Relaxed structures from a DFT study of a Ge vacancy near the interface of HfO2/SiO2 on Si0.75Ge0.25(001) strained to Si

They can include metastable forms and reference structures, such as a clean host or a free molecule. Learned potentials proposed many of the starting structures, and made any amorphous part.

A periodic cell (Ge21H4Hf33O130Si100, charge +1, net moment 1 μB), relaxed in r2SCAN:
288
Lattice="10.8885 0 0 0 10.8885 0 1.0626 -0.3853 38.1647" pbc="T T T"
Si 1.388 1.698 0.122
O 2.792 2.531 0.114
O 8.177 8.104 0.13
H 1.732 0.256 0.194
Si 9.327 9.249 0.243
Si 3.921 3.721 0.252
Si 7.052 6.97 0.372
Si 7.412 1.735 0.454
Si 9.054 3.492 0.46
Si 1.912 7.311 0.62
Si 3.94 9.944 1.237
O 2.475 8.989 1.387
Si 5.546 2.57 1.615
Si 2.995 5.461 1.625
Si 10.791 7.932 1.6
Si 8.408 -0.006 1.663
Ge 10.887 2.658 1.732
Ge 8.09 5.259 1.694
Ge 5.495 8.151 1.726
Si 4.264 0.957 2.832
Ge 1.531 4.064 2.961
Si 9.626 6.5 3.015
Si 1.445 9.055 2.951
Si 6.828 3.868 3.128
Ge 7.053 9.459 3.051
Si 9.755 1.172 3.152
Si 4.329 6.625 3.15
Ge 2.905 2.475 4.234
Si 0.329 10.704 4.344
Si 8.326 2.554 4.429
Si 0.16 5.295 4.441
Si 2.895 7.958 4.449
Ge 8.385 7.968 4.41
Si 5.62 10.755 4.424
Si 5.638 5.274 4.531
Si 4.232 3.865 5.726
Si 9.813 9.348 5.713
Si 1.58 1.197 5.774
Si 6.979 1.207 5.773
Si 9.7 3.918 5.801
Si 1.516 6.633 5.792
Si 4.267 9.377 5.791
Si 7.002 6.652 5.858
Ge 5.605 2.554 7.148
Ge 2.891 5.251 7.142
Ge 8.397 10.719 7.102
Si 11.085 2.556 7.152
Si 8.395 5.314 7.191
Si 5.63 8.024 7.188
Ge 11.072 7.991 7.185
Si 2.953 10.776 7.165
Si 9.735 1.202 8.526
Ge 6.98 3.965 8.549
Si 4.29 6.632 8.535
Ge 1.567 9.416 8.55
Si 7.022 9.374 8.542
Si 4.283 1.216 8.588
Si 1.526 3.923 8.557
Si 9.71 6.652 8.607
Ge 8.353 2.546 9.943
Si 2.943 2.636 9.914
Si 11.091 5.298 9.948
Ge 2.958 8.015 9.949
Si 11.036 10.738 9.92
Si 5.702 10.767 9.917
Si 5.621 5.318 9.952
Si 8.355 8.037 9.953
Si 1.548 1.245 11.146
Si 9.692 3.969 11.282
Si 1.555 6.664 11.328
Si 6.973 6.686 11.293
Si 4.378 9.413 11.273
Si 6.997 1.199 11.396
Si 4.302 3.97 11.367
Si 9.691 9.403 11.36
Ge 2.968 -0.038 12.511
Ge 11.052 2.523 12.549
Ge 8.329 5.339 12.698
Si 2.978 5.406 12.707
Si 11.1 8.048 12.685
Si 5.664 2.598 12.766
Ge 5.679 8.059 12.75
Si 8.337 10.733 12.802
Ge 1.555 3.95 13.877
Si 1.642 9.47 13.888
Si 4.285 1.207 14.081
Si 9.759 1.198 14.075
Si 9.739 6.727 14.075
Si 6.973 3.979 14.174
Si 4.226 6.798 14.193
Ge 7.029 9.398 14.347
Si 2.643 2.401 15.235
Si 10.921 5.099 15.23
Si 0.546 0.069 15.306
Si 8.71 2.856 15.332
Si 3.255 8.663 15.377
Si 5.058 10.3 15.406
Si 5.834 5.656 15.454
Si 8.258 7.723 15.628
O 1.574 1.268 15.733
O 9.821 3.99 15.79
O 7.078 6.628 15.879
H 0.811 5.712 16.325
O 3.062 3.229 16.564
O 8.19 2.104 16.682
O 11.193 10.153 16.715
H 5.312 -0.156 16.811
O 5.089 5.359 16.871
O 2.489 8.581 16.856
O 8.905 7.997 17.113
Si 1.282 9.293 17.709
O 6.526 3.56 18.007
Si 2.607 3.313 18.118
O 10.032 5.845 18.15
Si 7.878 2.682 18.166
O 1.09 3.927 18.241
Si 5.327 4.611 18.28
Si 9.79 7.434 18.366
O 11.228 8.171 18.389
O 2.684 1.826 18.717
O 9.258 3.404 18.659
O 3.852 4.134 18.788
Si 10.523 4.439 18.817
O 1.941 10.208 18.868
O 7.415 1.498 19.133
O 5.94 5.548 19.449
Si 2.056 0.716 19.694
O 9.013 7.707 19.79
O 0.562 1.266 20.047
O 6.661 10.077 20.154
Si 7.524 0.553 20.424
O 10.74 4.719 20.382
O 9.121 0.277 20.604
O 2.915 0.568 21.047
Si 6.387 5.199 20.971
Si 10.385 1.051 21.219
O 7.837 4.553 21.242
Si 9.21 8.004 21.38
Hf 5.995 8.817 21.492
O 5.29 4.173 21.618
O 6.38 6.679 21.659
O 10.378 8.976 21.726
O 7.074 1.237 21.807
O 3.264 5.782 21.85
Hf 9.722 4.489 21.994
O 10.034 2.441 22.058
O 4.138 8.262 22.054
O 9.336 6.602 22.246
O 7.867 8.585 22.205
O 2.85 3.171 22.334
O 1.545 7.713 22.332
Si 3.896 4.385 22.374
O 11.039 0.309 22.507
Si 3.013 7.21 22.549
O 5.394 10.31 22.742
Hf 3.14 1.068 22.952
O 11.291 4.851 23.311
Hf 0.69 9.266 23.284
Hf 7.583 6.673 23.49
O 2.578 9.984 23.462
Hf 6.575 0.894 23.692
O 4.902 2.003 23.727
O 1.59 1.854 23.908
O 3.845 4.617 24.036
O 6.462 5.057 23.994
Hf 10.436 1.587 24.123
O 8.859 4.91 24.118
O 8.408 2.03 24.166
O 3.349 7.237 24.226
O 5.878 7.662 24.185
Hf 1.836 3.871 24.347
Hf 4.438 9.233 24.288
O 11.463 7.881 24.833
O 10.632 -0.236 24.9
Hf 10.435 6.087 24.89
O 8.73 7.507 24.935
O 6.211 10.205 25.06
O 3.706 0.403 25.201
Hf 7.503 3.658 25.17
Hf 5.029 5.977 25.16
O 11.001 3.124 25.429
O 1.381 5.534 25.634
O 6.574 1.734 25.699
Hf 4.534 2.276 25.853
O 2.71 3.077 26.091
O 5.589 4.074 26.113
Hf 2.153 7.372 26.192
O 3.706 8.834 26.191
O 6.691 6.36 26.481
O 3.763 6.087 26.709
O 8.604 9.842 26.683
O 9.801 6.085 26.769
Hf 6.827 -0.157 26.909
Hf 8.31 7.657 26.927
Hf 10.524 10.495 26.949
O 1.445 0.852 27.014
O 1.276 9.191 27.031
Hf 3.012 10.555 27.036
O 7.997 3.843 27.058
O 9.92 1.527 27.199
Hf 0.952 2.8 27.342
O 4.667 0.998 27.502
O 6.488 8.897 27.689
Hf 6.508 5.01 28.046
O 9.98 8.027 28.192
O 7.258 1.235 28.338
O 1.935 6.982 28.259
O 10.388 4.006 28.356
Hf 8.876 2.588 28.517
O 2.235 3.905 28.528
O 4.898 3.799 28.648
Hf 3.384 5.569 28.718
O 8.034 6.252 28.694
Hf 9.967 5.948 28.916
O 5.239 6.49 29.026
O 2.752 9.826 29.008
O 10.618 10.423 29.039
Hf 0.831 8.604 29.149
Hf 5.597 2 29.347
O 0.925 1.978 29.506
Hf 5.793 8.422 29.512
O 7.3 3.564 29.555
O 5.421 -0.296 29.785
O 3.738 1.639 30.065
O 11.067 7.039 30.312
O 9.276 1.987 30.429
Hf 2.341 3.082 30.41
O 7.426 8.286 30.473
O 2.899 5.219 30.628
Hf 3.617 10.489 30.619
Hf 10.896 0.594 30.727
O 9.562 4.795 30.883
O 4.397 8.574 30.982
O 0.911 9.464 31.062
O 5.846 2.628 31.398
Hf 7.936 3.344 31.535
O 1.949 0.997 31.719
O 1.048 3.782 31.88
Si 7.729 8.508 32.04
Si 10.579 4.627 32.119
O 7.062 5.039 32.188
O 3.488 3.491 32.309
Hf 11.174 7.97 32.311
O 9.886 0.195 32.429
O 2.4 7.31 32.442
O 9.176 7.955 32.383
O 7.457 10.062 32.37
Si 4.842 2.71 32.678
Hf 2.534 5.303 32.746
O 7.796 1.802 32.776
O 6.494 7.706 32.844
O 3.216 9.962 32.759
O 11.248 5.903 32.858
Si 8.396 0.335 33.025
Hf 4.102 8.095 33.006
Si 2.755 0.588 33.09
O 4.272 1.226 33.052
O 4.724 6.068 33.088
O 9.662 3.722 33.168
Si 6.372 6.057 33.193
O 5.455 3.415 34.025
O 11.207 8.776 34.143
O 1.89 0.881 34.388
O 8.221 0.089 34.64
O 7.181 5.969 34.606
Si 9.912 3.51 34.807
O 2.653 5.524 34.761
O 3.499 8.02 34.911
O 11.493 3.077 35.02
Si 1.885 2.117 35.436
O 8.8 2.508 35.387
O 3.444 2.628 35.436
O 9.569 4.948 35.439
Si 5.083 2.83 35.51
O 9.31 7.486 35.458
O 6.174 1.608 35.638
Si 8.454 6.122 35.599
Si 10.788 8.192 35.573
Si 7.783 1.254 35.659
Si 2.639 6.871 35.671
O 1.068 7.149 36.01
O 5.341 3.735 36.85
O 1.609 1.543 36.907
O 10.745 9.244 36.856
O 7.754 6.004 37.069
O 8.093 0.729 37.153
O 3.293 6.814 37.206
H 10.616 3.532 37.304

A periodic cell (Ge21H4Hf33O130Si100, charge +1, net moment 1 μB), relaxed in r2SCAN:
288
Lattice="10.8885 0 0 0 10.8885 0 1.0626 -0.3853 38.1647" pbc="T T T"
O 2.827 8.473 0.065
Si 1.361 1.973 0.227
O 2.813 2.629 0.156
O 8.24 8.156 0.184
Si 9.457 9.242 0.227
Si 4.029 3.779 0.257
Si 1.973 7.087 0.32
Si 7.062 7.069 0.395
H 3.596 10.845 0.387
Si 7.484 1.769 0.468
Si 9.074 3.591 0.471
Si 3.421 9.574 1.147
Si 0.203 8.076 1.537
Si 8.501 0.027 1.641
Si 5.666 2.692 1.632
Si 3.077 5.489 1.623
Ge 8.209 5.416 1.744
Ge 5.452 8.3 1.723
Ge 10.848 2.815 1.901
Si 1.696 9.42 2.879
Si 4.391 1.312 3.05
Ge 1.623 4.186 3.024
Si 9.783 6.737 2.978
Ge 7.045 9.578 3.023
Si 9.763 1.204 3.211
Si 6.924 4.015 3.152
Si 4.368 6.723 3.154
Ge 2.962 2.67 4.384
Si 0.187 5.445 4.446
Si 2.919 8.084 4.416
Ge 8.431 8.115 4.384
Si 0.4 10.787 4.39
Si 5.667 -0.027 4.466
Si 8.358 2.648 4.463
Si 5.686 5.397 4.546
Si 9.844 9.474 5.735
Si 1.621 1.308 5.821
Si 7.02 1.311 5.822
Si 4.299 4.044 5.822
Si 9.751 4.03 5.805
Si 1.574 6.763 5.792
Si 7.069 6.776 5.848
Si 4.3 9.463 5.798
Ge 8.444 -0.064 7.141
Si 2.995 -0.022 7.186
Si 0.237 2.67 7.178
Ge 5.641 2.658 7.19
Ge 2.931 5.41 7.194
Si 8.433 5.417 7.195
Ge 0.208 8.09 7.189
Si 5.684 8.13 7.195
Si 4.317 1.307 8.613
Si 9.775 1.316 8.556
Si 1.57 4.038 8.574
Ge 7.026 4.072 8.572
Si 9.747 6.747 8.618
Si 4.342 6.761 8.573
Ge 1.597 9.509 8.563
Si 7.06 9.477 8.562
Si 11.07 -0.056 9.938
Si 5.733 -0.03 9.94
Si 2.975 2.731 9.929
Ge 8.386 2.645 9.971
Si 5.656 5.415 9.974
Si 11.122 5.392 9.964
Ge 2.99 8.122 9.978
Si 8.387 8.128 9.966
Si 1.582 1.338 11.162
Si 9.727 4.062 11.303
Si 1.585 6.753 11.343
Si 7.01 6.778 11.312
Si 4.409 9.51 11.299
Si 7.026 1.289 11.414
Si 4.334 4.058 11.381
Si 9.721 9.49 11.374
Ge 2.996 0.052 12.53
Ge 11.078 2.606 12.564
Ge 8.359 5.423 12.715
Si 3 5.483 12.72
Si 11.123 8.127 12.7
Si 8.36 -0.076 12.817
Si 5.687 2.677 12.783
Ge 5.706 8.142 12.767
Ge 1.582 4.025 13.897
Si 1.671 9.545 13.891
Si 4.314 1.283 14.103
Si 9.786 1.271 14.084
Si 9.767 6.801 14.097
Si 7.004 4.055 14.18
Si 4.253 6.868 14.199
Ge 7.052 9.476 14.366
Si 2.659 2.459 15.247
Si 0.566 0.127 15.312
Si 8.731 2.922 15.341
Si 10.943 5.165 15.252
Si 3.276 8.723 15.38
Si 5.076 10.368 15.427
Si 5.853 5.715 15.461
Si 8.271 7.788 15.639
O 1.591 1.326 15.748
O 9.841 4.052 15.81
O 7.085 6.699 15.892
H 0.831 5.775 16.351
O 3.072 3.276 16.584
O 8.19 2.151 16.673
O 11.202 10.194 16.711
H 5.325 -0.091 16.833
O 2.489 8.605 16.845
O 5.107 5.386 16.87
O 8.914 8.047 17.126
Si 1.286 9.321 17.699
O 6.489 3.543 18.023
Si 2.6 3.349 18.131
O 10.035 5.875 18.149
Si 7.863 2.695 18.166
O 1.075 3.945 18.239
Si 5.318 4.629 18.277
Si 9.794 7.463 18.37
O 11.23 8.207 18.392
O 2.69 1.866 18.738
O 9.233 3.437 18.66
O 3.836 4.187 18.798
Si 10.509 4.461 18.813
O 1.964 10.234 18.847
O 7.427 1.49 19.123
O 5.95 5.559 19.442
Si 2.063 0.732 19.686
O 9.004 7.709 19.79
O 0.561 1.26 20.037
O 6.657 10.06 20.135
Si 7.522 0.534 20.409
O 10.729 4.725 20.38
O 9.12 0.251 20.585
O 2.92 0.555 21.038
Si 6.378 5.181 20.961
Si 10.381 1.026 21.202
O 7.823 4.528 21.235
Si 9.191 7.983 21.382
Hf 5.986 8.795 21.469
O 5.274 4.15 21.589
O 6.369 6.656 21.66
O 10.357 8.954 21.731
O 7.07 1.203 21.8
O 3.242 5.753 21.817
O 10.02 2.412 22.045
Hf 9.707 4.459 21.983
O 4.132 8.229 22.036
O 9.319 6.576 22.241
O 7.848 8.563 22.204
O 2.838 3.137 22.316
Si 3.877 4.359 22.344
O 1.534 7.691 22.304
O 11.036 0.279 22.487
Si 2.999 7.181 22.521
O 5.381 10.275 22.729
Hf 3.133 1.033 22.945
O 11.278 4.816 23.297
Hf 0.68 9.233 23.272
O 2.57 9.951 23.446
Hf 7.568 6.636 23.482
Hf 6.564 0.85 23.685
O 4.891 1.961 23.729
O 1.575 1.817 23.889
O 3.827 4.593 24.003
O 6.453 5.01 23.972
Hf 10.42 1.543 24.101
O 8.845 4.865 24.104
O 8.393 1.987 24.155
O 3.331 7.203 24.199
O 5.864 7.618 24.184
Hf 1.829 3.831 24.323
Hf 4.424 9.191 24.273
O 11.446 7.833 24.811
Hf 10.415 6.038 24.879
O 8.713 7.459 24.933
O 10.615 10.607 24.881
O 6.198 10.152 25.046
Hf 5.02 5.928 25.131
O 3.695 0.35 25.202
Hf 7.489 3.61 25.159
O 10.98 3.078 25.406
O 1.362 5.484 25.619
O 6.564 1.677 25.696
Hf 4.524 2.214 25.86
O 2.698 3.02 26.055
O 5.573 4.02 26.085
Hf 2.136 7.324 26.159
O 3.694 8.78 26.176
O 6.677 6.289 26.47
O 3.742 6.031 26.662
O 8.583 9.78 26.67
O 9.771 6.008 26.755
Hf 6.803 -0.231 26.904
Hf 8.28 7.597 26.923
Hf 10.502 10.431 26.931
O 1.431 0.787 26.997
O 1.259 9.13 27.015
Hf 2.999 10.489 27.037
O 7.977 3.77 27.055
O 9.901 1.464 27.184
Hf 0.918 2.729 27.301
O 4.664 0.913 27.5
O 6.474 8.828 27.701
Hf 6.488 4.933 28.032
O 1.917 6.91 28.223
O 9.956 7.957 28.167
O 7.243 1.149 28.341
O 10.369 3.928 28.349
Hf 8.855 2.513 28.518
O 2.217 3.804 28.476
O 4.88 3.692 28.606
Hf 3.358 5.482 28.641
O 8.004 6.184 28.69
Hf 9.937 5.873 28.892
O 5.202 6.404 29
O 2.746 9.734 29.003
O 10.594 10.346 29.021
Hf 0.813 8.526 29.122
Hf 5.573 1.903 29.34
O 0.898 1.883 29.493
O 7.271 3.482 29.55
Hf 5.748 8.34 29.523
O 5.384 10.499 29.796
O 3.71 1.531 30.051
O 11.041 6.962 30.275
O 9.251 1.903 30.425
Hf 2.326 2.983 30.352
O 2.88 5.125 30.538
O 7.367 8.217 30.503
Hf 3.581 10.381 30.643
Hf 10.87 0.509 30.717
O 9.506 4.7 30.868
O 4.377 8.489 31.026
O 0.902 9.385 31.035
O 5.824 2.53 31.392
Hf 7.899 3.264 31.532
O 1.924 0.89 31.734
O 1.013 3.711 31.806
Si 10.539 4.543 32.087
Si 7.685 8.432 32.069
O 3.464 3.4 32.242
O 7.046 4.952 32.22
Hf 11.136 7.899 32.283
O 9.862 0.105 32.421
O 2.361 7.238 32.404
O 9.143 7.879 32.368
O 7.429 9.982 32.43
Hf 2.477 5.212 32.598
Si 4.805 2.628 32.661
O 7.787 1.729 32.785
O 11.202 5.838 32.78
O 3.185 9.868 32.835
O 6.47 7.621 32.886
Si 8.385 0.262 33.047
Si 2.725 0.504 33.113
O 4.237 1.15 33.059
O 4.693 5.972 33.074
Hf 4.034 7.982 33.073
O 9.677 3.648 33.183
Si 6.34 5.97 33.217
O 5.417 3.341 34.005
O 11.187 8.714 34.107
O 1.878 0.835 34.421
O 2.452 5.226 34.577
O 7.133 5.881 34.646
O 8.244 0.056 34.675
Si 9.902 3.48 34.828
O 3.4 7.674 34.949
O 11.462 2.991 35.112
O 8.771 2.498 35.405
O 9.548 4.923 35.446
O 9.242 7.478 35.428
Si 1.894 2.07 35.462
O 3.452 2.57 35.482
Si 5.091 2.783 35.509
Si 10.754 8.121 35.53
O 6.169 1.551 35.639
Si 8.423 6.095 35.612
Si 2.46 6.495 35.574
Si 7.784 1.226 35.678
O 11.824 6.964 35.906
O 5.399 3.708 36.825
O 10.806 9.176 36.806
O 1.683 1.462 36.968
O 2.962 5.971 37.04
O 7.776 6.04 37.111
O 8.102 0.753 37.189
H 10.74 3.608 37.35

A periodic cell (Ge21H4Hf33O130Si100, charge +1, net moment 1 μB), relaxed in r2SCAN:
288
Lattice="10.8885 0 0 0 10.8885 0 1.0626 -0.3853 38.1647" pbc="T T T"
Si 1.45 1.728 0.127
O 2.851 2.567 0.111
H 1.803 0.29 0.209
Si 3.988 3.756 0.231
O 8.252 8.126 0.215
O 2.928 8.82 0.332
Si 9.443 9.242 0.254
Si 7.495 1.762 0.446
Si 7.064 7.041 0.41
Si 2.125 7.348 0.374
Si 9.117 3.546 0.472
Si 5.641 2.629 1.594
Si 3.081 5.519 1.586
Si 0.209 8.069 1.559
Si 8.491 0.014 1.657
Ge 0.063 2.692 1.746
Ge 8.187 5.347 1.715
Si 3.495 9.68 1.667
Ge 5.491 8.226 1.829
Si 4.303 1.001 2.707
Ge 1.604 4.129 2.936
Si 9.799 6.643 2.946
Si 6.914 3.924 3.127
Si 1.606 9.282 3.073
Ge 7.112 9.51 3.057
Si 9.822 1.19 3.165
Si 4.38 6.62 3.192
Ge 2.97 2.496 4.188
Si 8.377 2.574 4.428
Si 0.213 5.346 4.423
Ge 8.469 8.015 4.391
Si 5.623 10.794 4.382
Si 2.923 7.942 4.498
Si 0.337 10.725 4.456
Si 5.691 5.275 4.559
Si 6.989 1.235 5.748
Si 4.266 3.87 5.726
Si 1.636 1.257 5.778
Si 9.751 3.957 5.781
Si 1.554 6.634 5.825
Si 7.068 6.687 5.832
Si 4.309 9.394 5.78
Si 9.817 9.386 5.771
Ge 8.386 10.746 7.124
Si 0.242 2.599 7.153
Ge 5.634 2.569 7.161
Ge 2.933 5.251 7.165
Si 8.441 5.342 7.184
Ge 0.213 8.008 7.208
Si 5.685 8.052 7.178
Si 2.995 10.803 7.16
Si 9.761 1.234 8.507
Ge 7.018 3.992 8.536
Si 4.336 6.654 8.52
Ge 1.605 9.442 8.543
Si 4.317 1.228 8.597
Si 1.562 3.941 8.578
Si 9.742 6.669 8.619
Si 7.04 9.397 8.563
Si 2.974 2.644 9.93
Ge 2.996 8.034 9.95
Si 5.723 10.783 9.942
Si 11.06 10.761 9.918
Ge 8.386 2.568 9.951
Si 5.655 5.337 9.958
Si 11.125 5.319 9.964
Si 8.384 8.055 9.964
Si 1.574 1.255 11.149
Si 9.722 3.988 11.284
Si 1.59 6.686 11.329
Si 7.002 6.704 11.296
Si 4.4 9.426 11.282
Si 7.027 1.22 11.4
Si 4.333 3.985 11.369
Si 9.72 9.422 11.36
Ge 2.983 -0.032 12.535
Ge 11.08 2.535 12.566
Ge 8.354 5.35 12.714
Si 3.006 5.42 12.712
Si 11.126 8.062 12.691
Si 5.691 2.612 12.777
Ge 5.705 8.072 12.767
Si 8.364 10.747 12.809
Ge 1.582 3.967 13.881
Si 1.663 9.473 13.901
Si 4.312 1.216 14.087
Si 9.786 1.205 14.08
Si 9.767 6.736 14.078
Si 7 3.989 14.181
Si 4.249 6.81 14.196
Ge 7.055 9.413 14.351
Si 2.663 2.41 15.245
Si 10.95 5.11 15.246
Si 0.569 0.073 15.323
Si 8.736 2.862 15.346
Si 3.277 8.669 15.392
Si 5.085 10.313 15.422
Si 5.856 5.666 15.464
Si 8.283 7.731 15.636
O 1.594 1.277 15.737
O 9.85 3.995 15.794
O 7.101 6.639 15.882
H 0.839 5.724 16.341
O 3.079 3.236 16.571
O 8.209 2.102 16.685
O 11.217 10.153 16.726
H 5.344 -0.148 16.825
O 5.1 5.367 16.871
O 2.509 8.575 16.864
O 8.932 8.005 17.113
Si 1.303 9.287 17.722
O 6.532 3.556 17.987
Si 2.618 3.313 18.127
O 10.046 5.841 18.138
Si 7.883 2.68 18.169
O 1.099 3.922 18.237
Si 5.339 4.61 18.279
Si 9.807 7.429 18.371
O 11.247 8.164 18.394
O 2.7 1.824 18.717
O 9.264 3.405 18.655
O 3.863 4.138 18.789
Si 10.532 4.437 18.818
O 1.968 10.204 18.869
O 7.409 1.499 19.132
O 5.96 5.546 19.438
Si 2.074 0.713 19.698
O 9.018 7.697 19.782
O 0.577 1.257 20.038
O 6.668 10.065 20.141
Si 7.53 0.54 20.416
O 10.751 4.72 20.378
O 9.132 0.271 20.569
O 2.936 0.559 21.045
Si 6.4 5.193 20.963
Si 10.391 1.039 21.204
O 7.847 4.538 21.224
Si 9.216 7.995 21.373
Hf 6.001 8.81 21.489
O 5.297 4.165 21.596
O 6.396 6.673 21.646
O 10.389 8.965 21.701
O 7.09 1.213 21.805
O 3.266 5.77 21.82
O 10.037 2.429 22.038
Hf 9.727 4.475 21.99
O 4.141 8.248 22.009
O 9.342 6.592 22.234
O 7.878 8.58 22.198
O 2.862 3.154 22.317
O 1.55 7.702 22.307
Si 3.9 4.377 22.351
O 11.033 0.292 22.492
Si 3.018 7.2 22.519
O 5.389 10.303 22.734
Hf 3.156 1.054 22.954
O 11.3 4.837 23.293
Hf 0.695 9.25 23.267
O 2.582 9.968 23.446
Hf 7.594 6.666 23.481
Hf 6.583 0.876 23.693
O 4.915 1.993 23.726
O 1.591 1.837 23.884
O 3.847 4.615 24.009
O 6.473 5.045 23.965
Hf 10.438 1.565 24.11
O 8.867 4.894 24.099
O 8.413 2.015 24.151
O 3.358 7.232 24.195
O 5.884 7.656 24.158
Hf 1.846 3.854 24.326
Hf 4.438 9.223 24.28
O 11.469 7.86 24.811
Hf 10.44 6.066 24.879
O 8.74 7.493 24.923
O 10.634 10.629 24.883
Hf 5.039 5.962 25.128
O 6.214 10.185 25.051
O 3.712 0.383 25.185
Hf 7.507 3.642 25.153
O 11.004 3.108 25.405
O 1.387 5.514 25.615
O 6.586 1.712 25.694
Hf 4.545 2.253 25.855
O 2.718 3.05 26.058
O 5.594 4.056 26.077
Hf 2.157 7.354 26.167
O 3.713 8.814 26.178
O 6.698 6.333 26.454
O 3.768 6.067 26.666
O 8.601 9.822 26.668
O 9.8 6.054 26.752
Hf 6.82 -0.186 26.909
Hf 8.307 7.639 26.917
Hf 10.521 10.469 26.935
O 1.447 0.826 26.988
O 8.001 3.816 27.042
O 1.28 9.167 27.012
Hf 3.012 10.528 27.03
O 9.92 1.504 27.179
Hf 0.945 2.769 27.313
O 4.681 0.954 27.487
O 6.495 8.864 27.684
Hf 6.513 4.981 28.023
O 1.943 6.955 28.229
O 9.981 8.004 28.165
O 7.265 1.203 28.333
O 10.392 3.978 28.34
Hf 8.88 2.561 28.512
O 2.242 3.857 28.482
O 4.906 3.747 28.597
Hf 3.385 5.529 28.661
O 8.029 6.234 28.675
Hf 9.962 5.92 28.896
O 5.234 6.45 28.996
O 2.756 9.797 28.997
O 10.616 10.393 29.019
Hf 0.833 8.574 29.129
Hf 5.602 1.964 29.336
O 0.92 1.938 29.477
O 7.3 3.539 29.539
Hf 5.783 8.384 29.508
O 5.42 10.555 29.774
O 3.737 1.596 30.036
O 11.064 7.009 30.279
O 9.278 1.96 30.417
Hf 2.341 3.037 30.366
O 7.406 8.255 30.481
O 2.908 5.171 30.557
Hf 3.617 10.45 30.621
Hf 10.893 0.561 30.713
O 9.538 4.765 30.856
O 4.396 8.543 30.982
O 0.908 9.435 31.038
O 5.842 2.6 31.377
Hf 7.925 3.322 31.529
O 1.945 0.959 31.704
O 1.031 3.763 31.816
Si 7.715 8.479 32.048
Si 10.56 4.601 32.086
O 7.068 5.012 32.206
O 3.479 3.45 32.26
Hf 11.164 7.949 32.296
O 9.882 0.16 32.411
O 2.388 7.282 32.387
O 9.169 7.928 32.366
O 7.452 10.033 32.384
Hf 2.505 5.264 32.642
Si 4.831 2.68 32.655
O 7.798 1.775 32.759
O 11.229 5.885 32.801
O 3.201 9.928 32.775
O 6.49 7.678 32.859
Si 8.398 0.31 33.024
O 4.267 1.191 33.022
Hf 4.071 8.048 33.019
Si 2.747 0.562 33.085
O 4.717 6.032 33.067
O 9.668 3.708 33.159
Si 6.363 6.028 33.207
O 5.453 3.383 33.996
O 11.204 8.749 34.125
O 1.89 0.887 34.382
O 8.242 0.085 34.643
O 2.548 5.371 34.625
O 7.153 5.946 34.634
Si 9.915 3.517 34.806
O 3.43 7.861 34.893
O 11.487 3.064 35.031
Si 1.897 2.121 35.438
O 8.797 2.516 35.375
O 3.465 2.611 35.428
O 9.551 4.952 35.437
O 9.279 7.499 35.446
Si 5.101 2.817 35.496
O 6.189 1.591 35.63
Si 8.437 6.129 35.615
Si 2.553 6.673 35.584
Si 10.781 8.157 35.554
Si 7.801 1.253 35.66
O 1.006 7.042 35.941
O 5.386 3.741 36.815
O 10.797 9.199 36.841
O 1.649 1.555 36.919
O 3.191 6.338 37.049
O 7.772 6.065 37.104
O 8.134 0.752 37.157
H 10.691 3.581 37.318
